Within ωB97M-V//ωB97X-D3(BJ), gaseous SeO2(OH) (name: hydroxodioxoselenium) (remark: not checked against measurements; spin-contaminated) is found to have a vertical IP of 11.21 eV.

The reaction Ge2H6(g) → GeH3* + GeH3* (dissociative adsorption; the two halves go to facing atoms of two dimer rows) at whichever two nearby dimer atoms give the lowest path (bare Si and bare Si) on adsorbate-free Si(001)-(2×1) strained biaxially by −1.5% in the surface plane (2.29 nm² slab cell) was studied in r2SCAN+rVV10 (remark: not checked against measurements), where its adsorption energy before reaction, E(adsorbed) − E(separated) equals -0.68 eV and its reaction energy ΔE, separated reactants → product, at the most favorable site found equals -2.54 eV.

Within HSE06-D3(BJ)//r2SCAN+rVV10, the reaction Zn(CH3)* + F* + Al(CH3)3(g) → Zn(CH3)2* + AlF(CH3)2(g) at a top Zn atom (originally bonded to 5 F) on ZnF2(110) (lateral cell area of 1.65 nm²) (remark: not checked against measurements; a state may be metastable) is found to have a ligand uptake energy (negative = exothermic) of 0.71 eV.

vanadium zinc nitride (V3Zn2N) in P4_132 was studied in DFT (r2SCAN), where its cell parameter a equals 6.520 Å.